DFT results

compound; case; functional; remark; Cl-H bond length within the adsorbate [Å]
HCl adsorbed on Si-terminated NiSi2(111) precovered with 9.5 Cl per nm²; 1.15 nm² cell; rev-vdW-DF2; the surface itself rearranges; 1.30